| Compound | Space group | System | Theory | Remark | Result |
|---|---|---|---|---|---|
| Ge(100)-(2×1) with the dangling bond of every dimer atom saturated by one H | - | O atom (in Cl2MoO2; bonded to Mo) of reacted MoO2Cl2 (inserted into a surface Ge-Ge bond), surface coverage 0.78 nm⁻² | r²SCAN ΔSCF on r²SCAN+rVV10 geometries | its lab check passed, but had no case like this; other products may be lower; less sure, as electrons probably drifted into a level that the hole pulls down | core-level O 1s binding energy (from the vacuum level of the adsorbate-free surface, calibrated to one measured line) 535.53 eV |
| 4H-SiC | - | Cd replacing Si, 4H polytype, charge -1, spin 1/2, on the hexagonal site of Si, about C1 symmetry, nucleus: C with 4 Si at 1.87 to 1.89 Å, 2.87 Å from the atom with the most spin, mean of 2 alike | r²SCAN on HSE06 geometries | - | net spin on the atom (in its Voronoi cell) 0.034 electrons |
| amorphous In-Ga-Zn-O (In:Ga:Zn = 3:1:1) | - | O atom (bonded to 3 In; 2.79 Å from the defect) at an O vacancy holding one H (charge -1; as H on metal; the missing O was bonded to 2 In, 1 Ga and 1 Zn; nearest metals Zn at 2.0 Å, Ga at 2.1 Å, In at 2.3 Å, In at 2.5 Å and In at 3.2 Å) | LAK on r²SCAN geometries | such values missed their lab check; a learned potential made the glass; it may ionize in a larger cell; metals trap two of the electrons, and in HSE06 such forms are almost never as stable as charge +1 | quadrupole coupling C_Q of ¹⁷O 5.20 MHz |
| an extra Ar atom in amorphous Ta2N | - | mean over cells, without zero-point energy | r2SCAN | not checked against measurements; the glass itself settled at a site, which makes this unsure; the chain of hops may not join up in DFT; a most stable site has a host atom moved to another place, and a lower one may have been missed; leaves out a cell with no converged saddle; for H in metallic glasses such barriers are mostly above the measured ones; a learned potential made the glass | activation energy of diffusion 5.41 eV |
| C-type Y2O3 | - | Ca replacing Y paired with N replacing O, charge -1, spin 1/2, on the Y site with 6 O at a mean 2.28 Å, about C1 symmetry, nucleus: O with 3 Y at 2.21 to 2.27 Å and 1 Ca at 2.38 Å, 3.05 Å from the atom with the most spin | HSE06 | - | principal ¹⁷O hyperfine value (smallest in size) -1.12 MHz; principal ¹⁷O hyperfine value (middle in size) -1.17 MHz; principal ¹⁷O hyperfine value (largest in size) -9.42 MHz; core-polarization part of the isotropic ¹⁷O hyperfine coupling 2.06 MHz |
| monoclinic BiSbTe3 | P2/m | Zr replacing Sb, atomically ordered alloy | HSE06 | a further charge may be stable; this method missed its lab check | highest stable charge 1 e; lowest stable charge 0.00 e |
| non-crystalline In-Zn oxide of metal composition In:Zn = 2:1 | - | O atom (bonded to 4 In; 3.87 Å from the defect) at an O vacancy holding one H (charge +1; as H on metal; the missing O was bonded to 3 In; nearest metals In at 2.0 Å, In at 2.3 Å, In at 2.4 Å, In at 3.1 Å and In at 3.2 Å) | r2SCAN | such values missed their lab check; a learned potential made the glass; the structure isn't a minimum in HSE06 | quadrupole coupling C_Q of ¹⁷O 2.69 MHz; field-gradient asymmetry η 0.36 |
| Si | - | substitutional Sb paired with substitutional Te, charge 0, spin 1/2, about C3v symmetry, nucleus: Si with 4 Si at 2.35 to 2.36 Å, 3.87 Å from the atom with the most spin, mean of 3 alike | DD-PBE0 on HSE06 geometries | the cell is far too small for this state | net spin on the atom (in its Voronoi cell) 0.011 electrons |
| neutral Ti–O bond hydrolysis in Ti(OH)3–OTi(OH)3 (TiO2 cluster model) in water | - | 1 extra explicit H2O, pure water, hydrolysis | ωB97M-V/SMD//B3LYP-D4 | this method missed its lab check; the metal has fewer neighbors than in many solids, so may react far more easily than its film; the metal may hold too few waters; ωB97M-V's barriers on metals are below measured ones; forms with a further bridge, which can be much lower, were left out | gas-phase electronic part of the Gibbs energy barrier at 25 °C -17.5 kJ/mol; continuum solvation part of the Gibbs energy barrier at 25 °C 4.6 kJ/mol; zero-point part of the Gibbs energy barrier at 25 °C 11.2 kJ/mol; thermal enthalpy part of the Gibbs energy barrier at 25 °C -5.8 kJ/mol; entropic (-TΔS) part of the Gibbs energy barrier at 25 °C 51.2 kJ/mol |
| HfZrO4 | P21 | La on Zr's site, an ordered alloy | HSE06 | less sure for a partly filled d or f shell; the host's gap may be too narrow; not checked against measurements | transition level above valence band (+1/-1) 0.84 eV; transition level below conduction band (+1/-1) 4.89 eV |
| 2H-WS2 | - | C replacing S paired with Mo replacing W, 2H polytype, lattice fixed to experiment, defect charge 0, point group Cs | PBEsol | - | mean distance from C to 2 W neighbours (for the defect's C) 2.018 Å |
| monoclinic ZrO2 | P21/c | W replacing Zr, charge -1, spin 3/2, about C1 symmetry, nucleus: Zr with 7 O at 2.05 to 2.27 Å, 3.18 Å from the atom with the most spin | r²SCAN on HSE06 geometries | not checked against measurements | quadrupole coupling eQVzz/h of ⁹¹Zr -20.0 MHz |
| pristine In0.5Ga0.5As (110) facet | - | Xe atom (no bond to the surface) of reacted XeF2 (split into Xe (with no bond to the surface), F (on Ga) and F (on As)), surface coverage 0.69 nm⁻² | r²SCAN ΔSCF on r²SCAN+rVV10 geometries | not checked against measurements; the alloy is an ordered stand-in; other products may be lower | core-level Xe 3d5/2 binding-energy shift (relative to Xe bonded to 2 F in gaseous XeF2) -4.44 eV; initial-state part of the Xe 3d5/2 shift (relative to Xe bonded to 2 F in gaseous XeF2) -2.77 eV; final-state (screening) part of the Xe 3d5/2 shift (relative to Xe bonded to 2 F in gaseous XeF2) -1.67 eV |
| adsorbed Mo(PF3)6 on tetragonal MoSi2(112) (Si termination, 2.4 H/nm² preadsorbed) | - | slab area 1.65 × 10⁻¹⁴ cm² per cell | RPBE//rev-vdW-DF2 | the same calculation in rev-vdW-DF2 missed its lab check on clean surfaces | adsorption energy (negative if bound) 0.39 eV; change in adsorption energy from the clean surface (positive if weaker) 0.05 eV |
| Al substituting for Mo at the coincidence interface of tetragonal MoSi2(110) with Ru(0001) | - | one solute atom per 1.24 nm², matched at 7:19 surface cells, rotated by 4.2°, Ru strained by 1.6% and 1.3% | RPBE | not checked against measurements; an idealized interface, with no sites tried inside the Ru; a lower structure may exist; a lower, rearranged form isn't counted | segregation energy from a substitutional site in bulk MoSi2 (negative if bound) (most stable site) -2.16 eV |
| HfO2 (polar orthorhombic Pca2₁) doped with Ag on 6.25% of the cation sublattice and charge-balanced by vacancies on 4.69% of O sites | - | fully relaxed, one Hf30Ag2O61 SQS, uniform switching through the tetragonal P4_2/nmc structure | LDA | not checked against measurements; the tetragonal structure is no minimum here, so the path may pass by others | switching barrier 26.4 meV per formula unit; energy of the reversed state relative to the start, with the dopants left in place 12.4 meV per formula unit; spontaneous polarization (half the charge switched along c) 42.0 μC/cm² |
| SiF3-OAl(OH)3⁻ Si-O bond cleaved by HF in water (cluster model of Al silicate) | - | microsolvated by 3 extra waters, 1 mol/L etchant, associative route | B3LYP-D4/C-PCM | this method missed its lab check; the metal has fewer neighbors than in many solids, so may react far more easily than its film; the metal may hold too few waters; forms with a further bridge, which can be much lower, were left out | Gibbs energy rise at 25 °C (between the two points that set ωB97M-V's barrier) 32.1 kJ/mol |
| gaseous Ir(MeCp)(C2H4)2 | - | name: bis(ethylene)(methylcyclopentadienyl)iridium | binary-encounter-Bethe (BEB) theory on G0W0 levels//ωB97X-D3(BJ) | not checked against measurements | total electron-impact ionization cross section at 50 eV 34.2 Å²; total electron-impact ionization cross section at 70 eV 35.5 Å²; total electron-impact ionization cross section at 100 eV 34.1 Å²; total electron-impact ionization cross section at 200 eV 26.6 Å²; total electron-impact ionization cross section at 500 eV 15.5 Å²; total electron-impact ionization cross section at 1000 eV 9.33 Å² |
| (0001) face of β-Si3N4 bearing 6.0 NH2 and 6.0 NH per 100 Å² | - | reaction N-H* + Pt(MeCp)Me3 → N-Pt(MeCp)Me2* + CH4 (first ligand exchange), simulation box cross-sectional area: 1.50 nm2 | r²SCAN+rVV10 | - | zero-point correction to the activation barrier (from the adsorbed state) -0.14 eV; zero-point correction to the transition-state energy (relative to the separated reactants) -0.13 eV; zero-point correction to the adsorption energy before reaction 0.01 eV; zero-point correction to the reaction energy (from the separated reactants to the separated products) -0.07 eV |
| amorphous Ga-Zn oxide (Ga:Zn = 1:5) | - | O atom (bonded to 4 Zn; 3.09 Å from the defect) at an O vacancy holding one H (charge +1; as H on metal; the missing O was bonded to 1 Ga and 3 Zn; nearest metals Ga at 1.7 Å, Zn at 2.0 Å, Zn at 2.3 Å, Zn at 2.4 Å and Zn at 3.4 Å) | HSE06 on r²SCAN geometries | such values missed their lab check; a learned potential made the glass; the sign means little, as η is near 1 | quadrupole coupling C_Q of ¹⁷O -1.33 MHz |
| adsorbed CH2C(CH)O on the Al/Cu-terminated (001) facet of the η2 phase of CuAl (lattice parameters a > c > b) | - | - | rev-vdW-DF2 | - | net Bader charge on the adsorbate -2.02 e; work function change on adsorption (one adsorbate per 1.23 nm²) 0.13 eV; highest harmonic wavenumber of the adsorbate 3067 cm-1 |
| fluorinated silicate glass (SiOF) containing 7 at.% F (Si36F8O68 cell) | - | reaction Si-F + H2S → Si-SH + HF of one molecule with one Si-F bond, at one 1.58 Å bond picked as typical, with the attacked Si bonded to F at 1.58, O at 1.60, O at 1.62 and O at 1.62 Å, and the leaving F to 1 Si, at the transition state | r²SCAN+rVV10 | the glass is a bond-switching model | Bader charge of the attacked Si 3.17 e; Bader charge of the leaving F -0.78 e; Bader charge of the molecule's S -0.41 e; Bader charge of the transferred H 0.44 e |
| Zn4SeS3 | P-43m | interstitial Si, an ordered alloy, with the pure elements as reservoirs | r²SCAN with HSE06 band edges | a lower state may be missing; not checked against measurements | formation energy with Fermi level in mid gap 4.27 eV; most stable charge with Fermi level in mid gap 0.00 e |
| bare Ru(0001) surface | - | band of the Si-H stretch of SiH bonded to three Ru (one mode per cell) at the reacting site before the step Cl* + SiH3* → SiH3Cl (earlier: SiH3Cl dissociates at its bond to Cl), computational cell 1.0 nm² in area | PBEsol | - | mean length of the stretching bonds 1.498 Å |
| amorphous In-Ga-Zn-O (In:Ga:Zn = 3:2:1) | - | H atom (neighbours Ga at 1.63 Å (which has 4 O), In at 1.84 Å (4 O); nearest O at 2.34 and 2.35 Å) at an O vacancy with one H 3.1 Å away (charge 0; as H on metal; the missing O was bonded to 2 In and 2 Ga; the metals nearest to the vacant site are Zn at 2.2 Å, In at 2.2 Å, In at 2.3 Å, In at 2.5 Å and Ga at 3.6 Å) | r2SCAN | a learned potential made the glass; it may ionize in a larger cell; this form is never the stable one in HSE06 | net s spin on the atom (in its PAW sphere) 0.008 electrons |
| non-crystalline In-Zn oxide of metal composition In:Zn = 5:1 | - | O atom (neighbours In at 2.10 Å (which has 5 O), In at 2.11 Å (6 O), In at 2.14 Å (5 O), In at 2.34 Å (6 O); 2.11 Å from the defect) at an O vacancy (charge +2; the missing O was bonded to 4 In; nearest metals In at 2.1 Å, In at 2.4 Å, In at 2.6 Å, In at 3.1 Å and In at 3.1 Å) | r2SCAN | such values missed their lab check; a learned potential made the glass; the sign means little, as η is near 1 | quadrupole coupling C_Q of ¹⁷O 2.67 MHz; field-gradient asymmetry η 0.89 |
| non-crystalline Ga-Zn oxide of metal composition Ga:Zn = 1:2 | - | Ga atom (bonded to 4 O; 3.80 Å from the defect) (the lower in coupling of 2 such) at an O vacancy with one H 3.9 Å away (charge -1; as H on metal; the missing O was bonded to 4 Zn; the metals nearest to the vacant site are Zn at 1.6 Å, Zn at 1.8 Å, Zn at 1.9 Å, Zn at 2.1 Å and Zn at 2.9 Å) | HSE06 on r²SCAN geometries | such values missed their lab check; a learned potential made the glass; it may ionize in a larger cell; metals trap two of the electrons, and in HSE06 such forms are almost never as stable as charge +1 | quadrupole coupling C_Q of ⁷¹Ga -11.8 MHz |
| Ta4N3 | I4/mmm | Ti on Ta's site, vacancy-ordered rock-salt structure, the lowest of the inequivalent sites | r2SCAN | - | Bader charge of Ti 1.57 e; magnetic moment of Ti 0 μB; relaxation volume -1.7 Å³; shortest Ti-N distance 2.16 Å |
| α-cristobalite SiO2(101) with 4.9 single silanols per nm² | - | reaction O-Zr(NEtMe)2(OH)* + H2O → O-Zr(NEtMe)(OH)2* + HNEtMe (co-reactant's ligand exchange; following O-H* + Zr(NEtMe)4 → O-Zr(NEtMe)3* + HNEtMe and then O-Zr(NEtMe)3* + H2O → O-Zr(NEtMe)2(OH)* + HNEtMe; the grafted Zr is bonded to one O and one OH of the surface), 1.63 nm² cell | transition-state theory on rev-vdW-DF2//r²SCAN+rVV10 | r2SCAN+rVV10 missed its lab check on barriers | log10 of the rate of crossing the barrier in s⁻¹ (from the gas at 1 Torr, per free site, 400 °C) 4.6; log10 of the rate constant of crossing the barrier in s⁻¹ (from the adsorbed state, 100 °C) 8.5; log10 of the rate constant of crossing the barrier in s⁻¹ (from the adsorbed state, 200 °C) 9.2; log10 of the rate constant of crossing the barrier in s⁻¹ (from the adsorbed state, 300 °C) 9.6; log10 of the rate constant of crossing the barrier in s⁻¹ (from the adsorbed state, 400 °C) 9.9 |
| bare hexagonal La2O3(0001) | - | N atom (bonded to 2 C and Hf, and to La of the surface; one of 3 alike) of intact adsorbed HfCp(NMe2)3, coverage 0.83 per nm² | r²SCAN+rVV10 | - | shortest bond length N-C 1.45 Å; longest bond length N-C 1.46 Å; bond length N-Hf 2.17 Å; bond length N-La (to the surface) 2.76 Å; height above the adsorbate-free surface's top heavy atom 2.2 Å |
| a bilayer of α-In2Se3-type In2S3 (fourfold side up) on α-In2Se3-type In2S3 (fourfold side down) sliding from AbBcA BaCcB to AbBcA CbAaC stacking | - | at -2% biaxial strain, sites lettered from the bottom, anions in capitals | r²SCAN+rVV10 | not checked against measurements; a layer's own planes slip at some shifts, so it may keep its form only by symmetry; a change to the β form may be easier than sliding | sliding barrier 18.19 meV per unit cell; sliding barrier per area 1.462 meV/Å² |
| non-crystalline In-Zn oxide of metal composition In:Zn = 1:1 | - | O atom (bonded to 4 Zn at 1.91 to 2.09 Å), quenched structure 7, no defects | LAK on r²SCAN geometries | such values missed their lab check; a learned potential made the glass; the sign means little, as η is near 1 | quadrupole coupling C_Q of ¹⁷O -2.03 MHz |